Calculated properties

compound & symmetry & system & method & remark & substitution energy [eV] \\
\hline
Y-Ag-Al compound YAg$_{2}$Al & Fm$\bar{3}$m, no. 225 & point defect $\mathrm{Zn_{Ag}}$, site fraction 1/32 & DFT-PBEsol & doubtful & -0.24 \\
Sr$_{2}$SnO$_{4}$ (strontium tin oxide) & P4$_{2}$/ncm, no. 138 & point defect $\mathrm{W_{Sn}}$, site fraction 1/4 & DFT-r2SCAN & - & 0.20 \\
Pb$_{3}$Sn$_{2}$HgTe$_{6}$ (lead tin mercury telluride) & Pm, no. 6 & point defect $\mathrm{Ga_{Pb}}$ (site 2 of 3), site fraction 1/6 & DFT (LDA) & doubtful: it includes the strain energy of another functional's geometry & 0.50 \\
MgNi2P2 & I4/mmm & Co substituting for Ni, 1 in 10 & MS-PBEl & doubtful: it includes the strain energy of another functional's geometry & 0.04 \\
GeBiTe3 & P-1 & Al substituting for Ge, 1 in 6 & DFT (LDA) & doubtful: it includes the strain energy of another functional's geometry & -0.89 \\
Ag$_{4}$CdGe$_{2}$S$_{7}$ & Cc, no. 9 & point defect $\mathrm{Cl_{S}}$ (site 6 of 7), site fraction 1/14 & DFT-r2SCAN & - & 0.16 \\
Y$_{4}$SbAsSe$_{2}$ & P2/m, no. 10 & point defect $\mathrm{Ge_{Sb}}$, site fraction 1/4 & r²SCAN+SOC & doubtful: it includes the strain energy of another functional's geometry & -0.04 \\
ordered Sc$_{0.25}$In$_{0.25}$Ga$_{0.5}$N & C2/m, no. 12 & point defect $\mathrm{Cd_{Ga}}$, site fraction 1/8 & rVV10 & doubtful: it includes the strain energy of another functional's geometry & 2.26 \\
ordered Mg$_{0.25}$Cd$_{0.5}$Zn$_{0.25}$O & C2/m, no. 12 & point defect $\mathrm{In_{Cd}}$, site fraction 1/8 & DFT (LDA) & doubtful: it includes the strain energy of another functional's geometry & -0.39 \\
Fr3Cu3As2 & R-3m & S substituting for As, 1 in 8 & DFT-HSE06 & doubtful: it includes the strain energy of another functional's geometry & 0.06 \\
Ca-Y compound CaY$_{3}$ & P$\bar{6}$m2, no. 187 & point defect $\mathrm{Sr_{Y}}$ (next to 12 Y), site fraction 1/27 & r²SCAN+D3(BJ)-ATM & doubtful: it includes the strain energy of another functional's geometry & 0.89 \\
Ag-Cu compound Ag$_{17}$Cu$_{3}$ & P1, no. 1 & point defect $\mathrm{Li_{Ag}}$ (site 13 of 17), site fraction 1/34 & DFT-r2SCAN & - & -0.48 \\